formula & space group & method & remark & alloy formation enthalpy from the Pm-3m parent compounds KTaO3 and LiTaO3 [meV/atom] \\
\hline
potassium lithium tantalum oxide (KLiTa2O6) & Fm-3m, No. 225 & RPA@r2SCAN & doubtful: the cell and its end members may not have kept one structure & -1.566 \\